Computed values

1. C22H40N10O8 (P-1): r2SCAN+rVV10 average partial charge on carbon by Bader partitioning 0.49 e, average partial charge on hydrogen by Bader partitioning 0.32 e, average partial charge on oxygen by Bader partitioning -1.27 e, average partial charge on nitrogen by Bader partitioning -1.34 e